Formula; Symmetry; Theory; Result
Pd9Al2Te; No. 123; DFT (r2SCAN); "absorption cross section per particle volume (C_abs/V) for a small sphere immersed in water, 400 to 700 nm 13 μm²/μm³; absorption cross section per particle volume (C_abs/V) for a small sphere immersed in water, 700 to 1350 nm 3.8 μm²/μm³"
NiCr3O6; No. 146; r²SCAN+U; "d_NN(Cr–O) 1.90 Å; d_NN(Ni–O) 1.99 Å"
ZrPt5; No. 65; DFT (r2SCAN); ρλ product along the least favorable axis 15.1 ×10⁻¹⁶ Ω m²
Ca3AlN; No. 221; DFT (r2SCAN); "shear modulus G 39.5 GPa; modulus of elasticity 95.1 GPa; lateral contraction ratio ν 0.21; crystallographic density D_x 2.28 g/cc; hydrostatic bulk modulus 53.8 GPa; A^U 0.09"
Rb2Cu2ThSe4; No. 12; r²SCAN+rVV10; "hole effective mass along the b axis 0.39 m0; m_h* along a 2.8 m0"
Sn4TeSe3; Pm; r²SCAN+rVV10; "interband imaginary permittivity ε″ at 3 eV 20; interband imaginary permittivity ε″ at 5 eV 4.3"
Eu3CdO; Pm-3m; r²SCAN+rVV10; "reflectivity for light of wavelength 450 nm 41 %; reflectivity for light of wavelength 550 nm 41 %; reflectivity for light of wavelength 633 nm 40 %; reflectivity for light of wavelength 650 nm 40 %"
Cs6I3Cl2F; No. 12; r²SCAN+rVV10; average volume per atom 44.6 A^3/atom
Ra2ThS6; No. 137; r²SCAN+rVV10; "avg. Bader vol. (Ra) 30.2 Å^3; avg. Bader vol. (Th) 19.7 Å^3; avg. Bader vol. (S) 28.7 Å^3"
(NH4)2Zn(H2P2O7)2·2H2O; No. 2; r²SCAN+rVV10; "avg. Bader vol. (N) 15.8 Å^3; avg. Bader vol. (H) 2.0 Å^3; avg. Bader vol. (Zn) 8.6 Å^3; avg. Bader vol. (P) 2.9 Å^3; avg. Bader vol. (O) 16.6 Å^3"
Ag4In; No. 43; DFT (r2SCAN); ρλ product along the least favorable axis 13.7 ×10⁻¹⁶ Ω m²
K2CrCl3F; No. 71; r²SCAN+U; "number of 3p electrons per potassium atom in filled states 6.0; normalized first moment of the occupied K 3p projected density of states about the VBM -14.13 eV; number of 3d electrons per chromium atom in filled states 4.4; normalized first moment of the occupied Cr 3d projected density of states about the VBM -2.32 eV; number of 3p electrons per chlorine atom in filled states 5.7; normalized first moment of the occupied Cl 3p projected density of states about the VBM -3.94 eV"